We ran rSCAN on Hf3Cu4SiGe (P-6) (remark: doubtful: it includes the strain energy of another functional's geometry) and found that its energy of mixing from Hf3Cu4Si2 and Hf3Cu4Ge2 in the P-62m structure is -1.162 meV/atom.